{"formula": "cubic Au₇Ge", "sg": "Fm3̄m", "xc": "DFT (r2SCAN)", "E_f [eV atom⁻¹]": 0.08}
{"formula": "orthorhombic MnPdCu₁₄", "sg": "Amm2", "xc": "DFT (r2SCAN)", "E_f [eV atom⁻¹]": -0.02}
{"formula": "hexagonal Hf₆NiSi₂", "sg": "P6̄2m", "xc": "DFT (r2SCAN)", "E_f [eV atom⁻¹]": -0.57}
{"formula": "tetragonal CaCoZnP", "sg": "P4/nmm", "xc": "DFT (r2SCAN)", "E_f [eV atom⁻¹]": -0.60}
{"formula": "orthorhombic RbSnGeTe₃", "sg": "Cmcm", "xc": "r2SCAN+rVV10", "E_f [eV atom⁻¹]": -0.45}
{"formula": "monoclinic SbSe₂", "sg": "Cm", "xc": "r2SCAN+rVV10", "E_f [eV atom⁻¹]": -0.16}
{"formula": "monoclinic Fe₂Co₃", "sg": "C2/m", "xc": "DFT (r2SCAN)", "E_f [eV atom⁻¹]": -0.11}
{"formula": "orthorhombic V₃CrIr₄", "sg": "Cmmm", "xc": "DFT (r2SCAN)", "E_f [eV atom⁻¹]": -0.49}
{"formula": "orthorhombic Zr₆Mn₂Au", "sg": "Immm", "xc": "DFT (r2SCAN)", "E_f [eV atom⁻¹]": -0.11}
{"formula": "K3PO3Se", "sg": "P21/m", "xc": "DFT (r2SCAN)", "E_f [eV atom⁻¹]": -2.09}
{"formula": "tetragonal Fe₂PdPt₉", "sg": "P4/mmm", "xc": "DFT (r2SCAN)", "E_f [eV atom⁻¹]": -0.23}
{"formula": "orthorhombic HfFeSn", "sg": "Cmcm", "xc": "DFT (r2SCAN)", "E_f [eV atom⁻¹]": -0.14}
{"formula": "monoclinic C₂H₁₀Ce₂F₁₀N₂", "sg": "C2/c", "xc": "r2SCAN+rVV10", "E_f [eV atom⁻¹]": -2.00}
{"formula": "orthorhombic V₂N", "sg": "Pbcn", "xc": "DFT (r2SCAN)", "E_f [eV atom⁻¹]": -1.09, "experiment": "V2N (P-31m): formation enthalpy -264.5 kJ/mol (298 K)"}
{"formula": "monoclinic LaBS₃", "sg": "P2₁/m", "xc": "DFT (r2SCAN)", "E_f [eV atom⁻¹]": -1.49}
{"formula": "orthorhombic Ba₂CuAs₃", "sg": "Fmmm", "xc": "r2SCAN+rVV10", "E_f [eV atom⁻¹]": -0.92}